As4 Ga1 Li1 Si2 in I-4 by r²SCAN -> magnetic moment per atom 0.00 μB/atom